First-principles data

r2SCAN meta-GGA run on vacancy-compensated Sc-doped Pca2₁ ZrO2, Sc on 6.25% of cation sites and vacancies on 1.56% of O sites, (001) film with ε_xx = ε_yy = -1% in the film plane, one Zr30Sc2O63 SQS supercell, homogeneous reversal, former spacer layers carrying the polarization afterwards and former polar layers acting as spacers (remark: the same calculation in r2SCAN+rVV10 missed its lab check; real films switch at far lower fields) finished: E_c (intrinsic, max. path slope, forward) = 8.3 MV/cm, intrinsic coercive field from the maximum slope of the switching path, backward = 6.9 MV/cm
ωB97X-D3(BJ) run on gaseous SeCl4, name: selenium tetrachloride finished: shortest centre–ligand Se–Cl bond distance = 2.122 Å, longest centre–ligand distance r_max(Se–Cl) = 2.303 Å, smallest ∠(Cl–Se–Cl) = 90 deg, maximum Cl-Se-Cl angle = 180 deg
r2SCAN meta-GGA run on bcc Mo(110) / Y-terminated CrB-type YSi(010) junction, bottom-to-top order, 14:6 surface-cell match, maximum strain 1.2%, 6° twist between close-packed rows of successive crystals (remark: an idealized interface) finished: interfacial layer separation between the bottom Mo and the top YSi = 2.58 Å, interfacial Mo-Si bond length (shortest), lower Mo and upper YSi = 2.52 Å, interfacial Mo-Y bond length (shortest), lower Mo and upper YSi = 2.74 Å
B2GP-PLYP-D3(BJ)//ωB97X-D3(BJ) run on the gas-phase dissociative ionization e⁻ + SiFClBrI → SiFBrI⁺ + Cl + 2 e⁻ (remark: not checked against measurements) finished: thermodynamic energy threshold E_thr at 0 K = 12.21 eV
HSE06 hybrid DFT run on Se adatom on a freestanding GaSe monolayer finished: most stable charge state for E_F at midgap = 0.00 e, highest thermodynamically stable charge state = 1 e, minimum stable defect charge q_min = -1 e
harmonic transition-state theory on RPBE//rev-vdW-DF2 run on elementary step RuO4* → RuO3* + O* on NH-covered Ru(0001) with 7.9 preadsorbed NH per nm², 1.02 nm² of surface per periodic cell (remark: the layer rearranges into a higher form than its reference, and a lower one may exist; an adsorbed state may be short-lived; may be too fast, as any rise to the separated fragments isn't counted) finished: base-10 logarithm of the forward reaction rate constant in s⁻¹ at 200 °C = 13.0, base-10 logarithm of the forward reaction rate constant in s⁻¹ at 300 °C = 13.1, base-10 logarithm of the forward reaction rate constant in s⁻¹ at 400 °C = 13.1
LDA on r2SCAN+rVV10 geometries run on shorted MIM capacitor with a wurtzite Al0.67Sc0.33N(0001) layer and SrMoO3(001) electrodes (SrO termination), 8 cation planes thick, ordered alloy with zigzag chains of the rarer cation, cubic perovskite SrMoO3 strained to fit the film, abrupt single-domain model (remark: the same calculation in r2SCAN+rVV10 missed its lab check; an electrode reconstructed; sensitive to spin; carriers spilled into the film in r2SCAN+rVV10, so barriers and fields reflect a pinned band edge, not the interface; includes any change in the interface's bonding) finished: switching-induced shift of the electron injection barrier (P away from minus toward the electrode) = 2.36 eV
ωB97M-V/SMD//B3LYP-D4 with no outer waters run on aqueous complex formation ([Cu(H2O)6]^2+ + C6H4O2^2- = [Cu(C6H4O2)(H2O)2] + 4 H2O), ligand, in any protonation state: catecholate (remark: this method missed its lab check; the method's mean absolute error on like measurements is 8.1 log units; a ligand is largely a radical, so the oxidation state is only formal) finished: log10 K_assoc at T = 25 °C = 29.4, standard Gibbs free energy of reaction at 25 °C = -167.7 kJ mol⁻¹
PBEsol on r2SCAN geometries run on Pt (#225), Ag_Pt at the unstable stacking fault along the 1/6[11-2] slip path on (111) (remark: not checked against measurements) finished: segregation energy at the site closest to the fault plane (negative = bound) = -0.058 eV
rev-vdW-DF2 run on N substituting for an inner S atom in freestanding single-layer TiS3 (remark: not checked against measurements) finished: formation energy for q = 0, chemical potentials from N2 gas and α-S = 2.31 eV
rev-vdW-DF2 run on CH3C(C)NC adsorbed on Ni(111) finished: net Bader charge of the adsorbate = -0.75 e, work function change upon adsorption at one adsorbate per 0.85 nm² = -0.44 eV, highest-frequency harmonic mode of the adsorbate = 3045 cm^-1
r2SCAN on r2SCAN+rVV10 geometries run on amorphous organosilica (SiCOH) with a quarter of its siloxane linkages replaced by Si-CH2-Si (represented by Si32C16O48H32), one Ar atom, deepest energy well in a single cell, centered 2.75 Å from the closest atom of the undisturbed matrix, with a closest contact of 2.85 Å between Ar and H (remark: not checked against measurements; the glass is a bond-switching model) finished: E_sol (vs. free gas, < 0 if bound) = -0.05 eV
r2SCAN+rVV10//rev-vdW-DF2 run on surface reaction Ti(NH3)Br3_ads → Ti(NH3)Br2_ads + Br_ads on TiN(100), N/Ti termination (remark: the same calculation in rev-vdW-DF2 missed its lab check) finished: energy barrier for the surface reaction from the adsorbed initial state = 0.86 eV
HSE06 at r2SCAN's lattice run on α-quartz SiO2, carbon replacing silicon next to nitrogen replacing oxygen (C(Si)–N(O)), defect charge 0, C1 point symmetry finished: average distance between the defect C atom and 3 neighboring O atoms = 1.390 Å, N-C bond distance at the defect site = 1.427 Å
r2SCAN meta-GGA run on InGaZnO4 (amorphous, low density, 5.24 g/cm³), O atom (bonded to 2 In and 1 Zn; to 2 In and 2 Zn without the defect; 3.75 Å from the defect) at an O vacancy (charge +2; the missing O was bonded to 2 In and 2 Zn; nearest metals Zn at 2.3 Å, In at 2.5 Å, Zn at 3.1 Å, Ga at 3.3 Å and In at 3.3 Å) (remark: such values missed their lab check; a learned potential made the glass) finished: ¹⁷O NMR quadrupolar coupling parameter C_Q = 5.70 MHz, asymmetry parameter η of the electric field gradient tensor = 0.33
PBE0-D3(BJ)/SMD//B3LYP-D4 run on H3PO4-facilitated splitting of the Si–N linkage of Si(NH2)2(OH)-NH2 (a molecular model of silicon nitride) by water in aqueous media, plus 3 explicit H2O, etchant conc. 1 M, proceeding associatively (remark: this method missed its lab check) finished: relative Gibbs energy of the pre-reactive complex (25 °C, separated reactants as zero) = -24.6 kJ mol⁻¹, Gibbs energy of activation Δ‡G for TS1 measured from the isolated reactants (formation of the Si-O bond, 25 °C) = 2.0 kJ mol⁻¹, free energy of intermediate 1 (adduct) at 25 °C with respect to the separated reactants = -18.1 kJ mol⁻¹, ΔG of the second intermediate vs. separated reactants (adduct, 25 °C) = -75.8 kJ mol⁻¹, Gibbs free energy of TS3 (Si-N bond cleavage) relative to the separated reactants at 25 °C = -40.2 kJ mol⁻¹, G_rel of the product complex (25 °C, reference: infinitely separated reactants) = -120.2 kJ mol⁻¹
a collision-limit estimate on PBE0-D3(BJ) run on gas-phase reaction SiF3(NC4H8) → SiF3 + NC4H8, NC4H8: pyrrolidino (remark: not checked against measurements) finished: upper-bound log10 k(p→∞) at 200 °C, with k in s⁻¹ = -26.6, upper-bound log10 k(p→∞) at 300 °C, with k in s⁻¹ = -18.5, upper-bound log10 k(p→∞) at 400 °C, with k in s⁻¹ = -12.9
HSE06 hybrid DFT run on MgO (Fm-3m), Pt on Mg's site, in its lowest form at each charge (remark: the supercell may bias an open shell's anisotropy; not checked against measurements) finished: min eig(P_ij), elastic dipole tensor, q = +1, E_F − E_VBM = 0 (positive for expansion) = 2.6 eV, elastic dipole tensor, middle principal component, q = +1, E_F at VBM, positive if the defect expands the lattice = 2.6 eV, highest elastic dipole principal value for the defect with charge +1, Fermi level at the top of the valence band (expansion positive) = 10.5 eV
PBEsol on r2SCAN+rVV10 geometries run on a free-standing (001) film of 6 cation layers cut from polar orthorhombic (Pca21) Hf0.5Zr0.5O2, polar axis c, Hf and Zr in alternate planes, 1×2 cell, with 2 × (OH⁻ added on the positive face and H⁺ added on the negative face), doped with 2 La for Hf and 1 O vacancy per 53 Å² cell, dopants in the outermost cation layer at the polarization's negative face (remark: the same calculation in r2SCAN+rVV10 missed its lab check; the doped film is only metastable with the dopants in the middle) finished: La segregation energy with respect to the middle of the slab (negative values favour segregation) = -0.998 eV per La
LAK run on ε-Ti2N (#136) (remark: not checked against measurements) finished: ballistic conductance per unit area across the (001) plane = 0.821 ×10¹⁵ S/m², ballistic conductance per unit area across the (100) plane = 0.426 ×10¹⁵ S/m², ballistic conductance per unit area across the (110) plane = 0.423 ×10¹⁵ S/m², ballistic conductance per unit area across the (101) plane = 0.743 ×10¹⁵ S/m², ballistic conductance per unit area across the (111) plane = 0.694 ×10¹⁵ S/m², average Sharvin conductance per unit area over all plane orientations = 0.584 ×10¹⁵ S/m²
HSE06 ΔSCF on r2SCAN+rVV10 geometries run on (001)-oriented monoclinic HfO2 after surface hydroxylation (7.6 × 10¹⁴ OH/cm² in bridging sites), surface Hf atom (bonded to 6 O, and to N of the adsorbate; 0.9 Å below the adsorbate-free surface's top heavy atom) beside the adsorbed product of the step O-H* + Hf(NMe2)4 → O-Hf(NMe2)3* + HNMe2, adsorbed at a surface density of 0.95 × 10¹⁴ per cm² (remark: its lab check passed, but had no case like this; its calibration, in a metal, may not carry over; the product may have lower forms; less sure for a transition metal in a compound) finished: Hf 4f7/2 core-level binding energy (CLBE, from the surface's pre-adsorption vacuum level, aligned to one measured peak) = 21.36 eV
HSE06 hybrid DFT run on threefold-coordinated As with a dangling bond, bonded to one As, one Ga and one In, near the interface of Al2O3 on the As-terminated In0.5Ga0.5As(001) surface, at a depth of 0.9 Å in In0.5Ga0.5As, measured from interface 1 between its upper As-terminated (001) face and Al2O3 (remark: one site in one model; one charge is only metastable; the carrier is trapped on other atoms nearby; this method failed its lab check on Si and SiC) finished: vertical charge transition level above the In0.5Ga0.5As VBM (charge +1 → 0) = 0.07 eV, energy gained by relaxing the defect in charge state 0 from the geometry of charge state +1 = 0.40 eV, total mass-weighted displacement, +1/0 = 5.2 amu^½ Å
r2SCAN+rVV10 run on clean Ge(001)-2x1 with its in-plane lattice constant changed by −1.5%, reaction SiHCl3(g) → SiHCl2* + Cl* (dissociative adsorption; the two halves go to the two atoms of one dimer) at whichever two nearby dimer atoms give the lowest path (bare Ge and bare Ge), cell cross-section 2.48 nm² parallel to the surface finished: d(Si–Ge) at the TS (bond formed) = 2.71 Å, d(Cl–Ge) at the TS (bond formed) = 2.57 Å, transition-state interatomic distance of the Si–Cl bond broken in the reaction = 2.19 Å, lower limit of the transition-state imaginary frequency = 40 cm^-1
RPBE//rev-vdW-DF2 run on the reaction N(CH3)2* → CH3NCH2* + H* on Si-terminated tetragonal MoSi2(112) finished: energy barrier for the surface reaction from the adsorbed initial state = 1.32 eV